Computed values

| Crystal | Functional | Remark | Result |
|---|---|---|---|
| Ti5Al2C3 MAX phase | r2SCAN | - | density ρ 4.16 g/cm^3; formation energy with respect to competing phases 0 meV atom⁻¹; cohesive energy (E_coh) 6.19 eV atom⁻¹; DOS(E_F) 0.31 per eV per atom |
| tetragonal LuVO4(110)/tetragonal SnO2(100) stack, coincidence cell 2 | r2SCAN+rVV10 with HSE06 band edges | - | barrier height for holes going from LuVO4 to SnO2 -0.354 eV; barrier height for electrons going from SnO2 to LuVO4 1.21 eV |
| tetragonal PrSF(001) deposited on cubic SrTiO3(110), coincidence cell 3 | r2SCAN+rVV10 | - | ideal work of separation 1.45 J/m²; shortest film–substrate distance 2.27 Å; interfacial dipole shift 0.703 eV |
| VTe2–ML WSi2N4 interface | r2SCAN+rVV10 with HSE06 band edges | this method failed a lab check: a barrier's change between two contacts, against spectra | electron injection barrier 1.70 eV; hole injection barrier 0.998 eV |
| bilayer with PtS2 on top of TiNBr | r2SCAN+rVV10 with HSE06 band edges | - | barrier height for electrons going from TiNBr to PtS2 1.06 eV |
| hexagonal Hf(10-10) deposited on cubic LaPb3(100) | r2SCAN+rVV10 | - | ideal work of separation 2.42 J/m²; shortest film–substrate distance 2.85 Å; work function of Hf minus that of LaPb3 -0.176 eV |
| R-3m Bi(01-12) on Aea2 Si2CN4(100) | r2SCAN+rVV10 | this method failed a lab check: work of separation | ideal work of separation 0.555 J/m² |
| orthorhombic LiC(011)/monoclinic HfZrO4(001) [ferroelectric hafnia (100)] stack | r2SCAN+rVV10 with HSE06 band edges | - | barrier height for holes going from LiC to HfZrO4 0.926 eV; barrier height for electrons going from HfZrO4 to LiC -0.151 eV |